First-principles data

monoclinic ZrO2 (P21/c), Ir on Zr's site, charge +2, spin 3/2, about C1 symmetry, nucleus: Zr with 7 O at 2.04 to 2.25 Å, 3.23 Å from the atom with the most spin / r²SCAN on HSE06 geometries (remark: not checked against measurements) / e²qQ/h (⁹¹Zr): 21.4 MHz